At the r²SCAN level, Y3RhGa3Sn2 (P-62m) shows an a of 7.233 Å, a lattice parameter c of 4.321 Å, a density ρ of 6.922 g/cm3, a mean nearest-neighbor separation of 2.780 Å and a shortest interatomic distance of 2.687 Å. At the r²SCAN level, TaNb11 (P2/m) shows an a of 4.666 Å, a cell length b of 6.611 Å, a lattice parameter c of 7.383 Å, a density ρ of 9.240 g/cm3, a mean nearest-neighbor separation of 2.852 Å and a mean interatomic distance between tantalum and its 8 nearest neighbouring atoms of 2.867 Å. According to r²SCAN, ScPtIn2 (Cmcm) has an a of 4.266 Å, a cell length b of 10.15 Å and a lattice parameter c of 7.628 Å. According to r²SCAN, As substituting for Te in MgCu2GeTe4 (I-42m) (12.5% As) has an a of 6.107 Å, a lattice parameter c of 11.81 Å, an average nearest-neighbor distance at the 4-coordinate dopant site of 2.429 Å and a per-atom volume change ΔV/V0 of -3.232 %. According to r²SCAN, a Re dopant on a W site in LuWO4 (P2/c) (1 out of 4) has an a of 5.028 Å, a cell length b of 5.512 Å, a lattice parameter c of 5.210 Å, an average nearest-neighbor distance at the 6-coordinate dopant site of 2.034 Å and a per-atom volume change ΔV/V0 of 1.352 %. At the r²SCAN level, a Mn dopant on a Cu site in alpha-copper gallium oxide (Mn doping level: 25%) shows an a of 2.966 Å, a lattice parameter c of 17.37 Å, an average nearest-neighbor distance at the 2-coordinate dopant site of 1.897 Å and a per-atom volume change ΔV/V0 of 1.267 %. According to r²SCAN, Ga5Al3As4Sb4 (Cm) has an a of 27.39 Å, a cell length b of 4.184 Å and a lattice parameter c of 7.242 Å. According to HSE, HfTi3O8 (Cm) has an a of 10.55 Å, a cell length b of 3.832 Å and a lattice parameter c of 7.622 Å.